At the r²SCAN+rVV10 level, a (010) slab of Cu2SiTe3 in Imm2 (CuTe termination above SiTe) shows a surface energy of 0.45 J/m². At the r²SCAN+U level, a (10-11) slab of Sc3VO6 in R-3 (half a plane of V termination above O) shows a surface energy of 2.09 J/m².